An In atom (neighbours O at 2.10, 2.15, 2.18, 2.23, 2.24 and 2.34 Å; nearest metal Ga at 2.98 Å; 4.17 Å from the defect) at interstitial H (charge 0; as H on metal; nearest metals Zn at 1.7 Å, In at 1.9 Å, Ga at 2.8 Å, Zn at 2.8 Å and In at 2.9 Å) in a-InGaZnO4 was studied in LAK on r2SCAN geometries (remark: a learned potential made the glass; the structure isn't a minimum in HSE06; this form is never the stable one in HSE06), where its integrated s spin density within the atom's PAW sphere equals -0.002 electrons, its l = 1 projected spin population in the atom's PAW augmentation sphere equals -0.001 electrons and its atomic d spin population ρ_d within the PAW radius equals 0.000 electrons. a Ge dangling bond (O_3≡Ge•) near the nitrided GeO2/Ge(001) interface (5.1 Å into the amorphous GeO2 from interface 1, total charge 0, reaction: Ge• + H2 → Ge-H + H) was studied in DFT-r2SCAN (remark: one path at one site in one model; the end was held apart, and is no minimum; a doubtful saddle; no saddle lies above both ends; not checked against measurements), where its E_a,rev equals 0.00 eV.